First-principles data

HSE06@PBE run on ordered Cd0.5Zn0.5S [No. 156], (11-20) facet, thickness t = 5.9 Å finished: computed lowest direct bandgap = 3.333 eV